Computed values

PET-OMat-S (machine-learned potential) gives monoclinic Ga2S3 (Cc) (-1% uniaxial strain along [010]) a lowest optical phonon at the zone centre (negative if imaginary) of 73.25 cm⁻¹.
HSE12s predicts that Fe8CoNi3 (C2/m) (remark: doubtful: the cell and its end members may not have kept one structure) has an energy of mixing from Fe2Co and Fe2Ni in the I4/mmm structure of -9.979 meV/atom.
rev-vdW-DF2 gives L12 Pt3Cd a volume of 16.3 Å³ per atom.
LAK predicts that CaPt2SiGe (I4mm) has a formation energy of -0.81 eV per atom.